Simulation summary

C10H9N3O4 (#2) by r²SCAN+rVV10 => hole mass (at 8° from a) 9.9 m_e, hole mass (at 9° from the normal to the ab plane) 20 m_e, hole mass (at 13° from b) 50 m_e
AgKNa2O2 (#58) by r²SCAN => mean Bader basin volume (K) 20.3 Å³, mean Bader basin volume (Na) 9.4 Å³, mean Bader basin volume (Ag) 29.3 Å³, mean Bader basin volume (O) 19.6 Å³
IrSc6Zn3 (#11) by r²SCAN => mean Bader charge (Sc) 1.36 e, mean Bader charge (Ir) -2.90 e, mean Bader charge (Zn) -1.74 e
LaMgCdGe2 (I-4m2) by r²SCAN => volume 22.6 Å³/atom
F11OV4 (#1) by r²SCAN+U => site moments (O) -0.19 μB
Bi2Te3 (Fmm2) by r²SCAN+rVV10 shifted to the HSE06 gap => computed onset above band gap 0.48 eV, onset of direct absorption at 10 per μm 1.63 eV, direct absorption at 589 nm 54 per μm, efficiency of an ideal solar cell 0.5 μm thick by direct absorption 19.2 %
Fe2IrRh (#123) by r²SCAN => plasma frequency 1.96 eV, rms Fermi velocity 2.88 ×10⁵ m/s, resistivity times mean free path 43.1 ×10⁻¹⁶ Ω m², lowest plasma frequency 1.92 eV, highest plasma frequency 2.04 eV, resistivity times mean free path along best axis 38.7 ×10⁻¹⁶ Ω m²
BiCr2GeO8 (#65) by r²SCAN+U => quadrupole coupling size (Cr) 9.25 MHz, highest NQR line (Cr) 4.96 MHz, field gradient Vzz (Ge) 3.73 ×10²¹ V/m², field gradient's asymmetry (Ge) 0.49, quadrupole coupling size (Ge) 17.7 MHz, highest NQR line (Ge) 2.89 MHz
PbBiVO5 (P-1) by r²SCAN => hole mass (at 10° from the normal to the ac plane) 1.5 m_e, hole mass (along a) 2.4 m_e, hole mass (at 11° from the normal to the ab plane) 3.9 m_e
titanium azide trichloride (#2) by r²SCAN+rVV10 => electron density of states mass 11 m_e, effective density of conduction states at 300 K 8.9e+20 per cm³, distance to the next conduction band 0.03 eV, hole mass 6.1 m_e, hole density of states mass 9.3 m_e, effective density of valence states at 300 K 7.2e+20 per cm³
Br2Cl2MnRb2 (#71) by r²SCAN+U+rVV10 => electron density of states mass 0.79 m_e, effective density of conduction states at 300 K 1.8e+19 per cm³, distance to the next conduction band of its spin 0.40 eV, hole mass 1.6 m_e, hole density of states mass 3.9 m_e, effective density of valence states at 300 K 2e+20 per cm³
Al3Ir2 (#164) by r²SCAN => mean Bader charge (Ir) -3.16 e, mean Bader charge (Al) 2.11 e